DFT results

monoclinic cobalt monogermanide(100), 5.8 Å slab / PBE / electron work function 4.42 eV
BaIr2P2 in No. 139, As substituting for P, 25% As doping / PBE / electronic density of states near the Fermi level (within about 0.4 eV) 0.438 states/eV per atom
Mo2SeTe3 in Pm / PBE+D3(BJ) / lattice constant a 6.248 Å / b lattice parameter 3.415 Å / lattice parameter c 13.07 Å / ρ_calc 7.803 g/cm³ / nearest-neighbor distance averaged over all atoms 2.657 Å / conventional unit-cell parameter β 93.98 degrees
Sn2GeSeTe2 in No. 156 / MACE-MPA-0 (machine-learned potential) / mean atomic volume 30.1 Å³/atom
InGaAlP3(11-20) in No. 156, 5.9 Å slab / HSE06@PBE / electron affinity 4.71 eV
SrPb in No. 11 / PBEsol / electronic density of states near the Fermi level (within about 0.4 eV) 0.459 states/eV per atom
t-hafnium dioxide(100), 8.8 Å slab / r²SCAN / computed band gap 3.73 eV; vs expt.: bulk HfO2 (phase not stated): band gap = 6.0 eV
tetragonal rutile stannic oxide, N substituting for O, 1 out of 32 / LDA / total magnetization of the cell 1 Bohr magnetons / highest spin moment of any atom 0.750 Bohr magnetons